First-principles data

With r²SCAN+rVV10, we obtain for rock-salt Al$_{0.75}$Sc$_{0.25}$N with 6.25% Hf substitution and 2.08% compensating cation vacancies (both per cation site) (stress-free, one quasi-random Al32Sc12Hf3N48 cell) a V/N$_{cation}$ of 18.69 Å^3.
With r²SCAN+rVV10, we obtain for polar orthorhombic (Pca21) Hf0.5Zr0.5O2 with Al on 6.25% of the cation sites and compensating vacancies on 1.56% of the O sites ((001) film at 0% biaxial strain, one quasi-random Hf15Zr15Al2O63 cell, uniform polarization reversal with oxygen crossing the cation planes, through Pbcm) a volume per cation site at the transition state of 32.55 Å^3 and a computed E$_g$ (at the transition state) of 3.75 eV.
Calculations on Y,Gd-codoped t-Hf$_{0.5}$Zr$_{0.5}$O$_2$ (P42/nmc) with 6.25% Y and 6.25% Gd on the cation sublattice and 3.12% of O sites vacant for charge compensation (stress-free, one quasi-random Hf14Zr14Y2Gd2O62 cell) with r²SCAN+rVV10 (remark: the tetragonal cell is distorted, and is tetragonal only on average; nearer to cubic than to tetragonal) yield a V/N$_{cation}$ of 33.71 Å^3.
Calculations on polar orthorhombic (Pca21) ZrO2 with Lu on 6.25% of the cation sites and compensating vacancies on 1.56% of the O sites ((111) film at -2% biaxial strain, one quasi-random Zr30Lu2O63 cell) with r²SCAN+rVV10 yield a V/N$_{cation}$ of 33.40 Å^3, an average anion off-centering along the polar direction, relative to the fluorite sites of 0.282 Å and a (σ$_{xx}$ + σ$_{yy}$)/2 with z along the plane normal, tensile positive of -7.7 GPa.
With r²SCAN+rVV10, we obtain for Gd-doped tetragonal (P42/nmc) Hf$_{0.5}$Zr$_{0.5}$O$_2$ with Gd on 12.5% of cation sites and compensating vacancies on 3.12% of O sites (clamped to the polar phase's (111) plane at +2% biaxial strain, in its own lowest orientation, one quasi-random Hf14Zr14Gd4O62 cell) (remark: the tetragonal cell is distorted, and is tetragonal only on average) a V/N$_{cation}$ of 34.64 Å^3 and a (σ$_{xx}$ + σ$_{yy}$)/2 with z along the plane normal, tensile positive of 4.2 GPa.
Calculations on monoclinic (P21/c) Hf0.5Zr0.5O2 with Ge on 6.25% of the cation sites (clamped to the polar phase's (001) plane at +1% biaxial strain, in its own lowest orientation, one quasi-random Hf15Zr15Ge2O64 cell) with r²SCAN+rVV10 yield a V/N$_{cation}$ of 34.27 Å^3 and a (σ$_{xx}$ + σ$_{yy}$)/2 with z along the plane normal, tensile positive of -2.6 GPa.
With r²SCAN+rVV10, we obtain for polar orthorhombic (Pca21) Hf0.5Zr0.5O2 with V on 12.5% of the cation sites and compensating vacancies on 3.12% of the cation sites (stress-free, one quasi-random Zr14Hf13V4O64 cell, lowest unconstrained path found for polarization reversal in 32 formula units) a volume per cation site at the transition state of 33.47 Å^3 and a computed E$_g$ (at the transition state) of 1.81 eV.
Calculations on polar orthorhombic HfO$_2$ (space group 29) with cation-site Pb at 3.12% and compensating O vacancies on 1.56% of the O sublattice (stress-free, one quasi-random Hf31PbO63 cell) with r²SCAN+rVV10 yield a V/N$_{cation}$ of 33.28 Å^3 and an average anion off-centering along the polar direction, relative to the fluorite sites of 0.285 Å.
Calculations on a zb-GaN supercell with Be substituted at 18.8% of the cation positions and 6.25% of the N positions emptied to compensate (stress-free, one quasi-random Ga39Be9N45 cell) with r²SCAN+rVV10 yield a V/N$_{cation}$ of 21.72 Å^3.
Calculations on Al$_{0.67}$Sc$_{0.33}$N (wurtzite), Hf content 6.25% of cation sites, compensating cation vacancies 2.08% of cation sites (stress-free, one quasi-random Al28Sc16Hf3N48 cell) with r²SCAN+rVV10 yield a V/N$_{cation}$ of 23.47 Å^3, a c-to-a ratio of 1.495 and a u$_{avg}$ (wurtzite internal parameter) of 0.4051.
Calculations on 12.5 cat% Al-doped polar orthorhombic HfO$_2$ (Pca21) with charge-compensating vacancies on 3.12% of the oxygen sites and dopants sequentially filling neighboring cation layers perpendicular to the c axis (stress-free, Hf28Al4O62 cell, uniform polarization reversal with the polar and spacer layers swapping roles) with r²SCAN+rVV10 yield a volume per cation site at the transition state of 32.78 Å^3 and a computed E$_g$ (at the transition state) of 4.48 eV.
Calculations on Mg and Zr co-doped wurtzite AlN (16.7% and 16.7% of cation sites, respectively) (stress-free, one quasi-random Al32Mg8Zr8N48 cell) with r²SCAN+rVV10 yield a V/N$_{cation}$ of 22.95 Å^3, a c-to-a ratio of 1.554 and a u$_{avg}$ (wurtzite internal parameter) of 0.3905.